Calculated properties

When CdAs2 (I4122) is measured, the density is 5.88 g/cm³ (tetragonal).
Q: What does DFT-r2SCAN give for CdAs₂ (I4₁22)?
A: The ρ_calc is 5.71 g/cm^3, the signed distance to the hull of all other phases (positive above) is -31 meV/atom and the cohesive energy of the solid is 2.42 eV atom⁻¹.

Q: What does DFT-r2SCAN give for the (112̄0) face of GaSiPN₄ (R3̄)?
A: The E_surf is 2.2 J m⁻².

Task: estimate the r2SCAN+rVV10 result for the (0001) face of LaBi₂Te₄I (R3m).
Answer: E_surf 0.1 J m⁻²

Task: estimate the phonons alone in r2SCAN, at 300 K result for Zr₂N (I4₁/amd) (spin-orbit: if heavy).
Answer: phonon-limited electrical resistivity at 300 K (r2SCAN, including any spin-orbit correction) 46.17 micro-ohm cm and electron λ_mfp (300 K, r2SCAN, any SOC correction applied) 5.0 nm